According to r2SCAN+rVV10, Ba$_3$SnN (barium tin nitride) (P6$_3$/mmc, No. 194) has a volume per atom of 34 Å³/atom.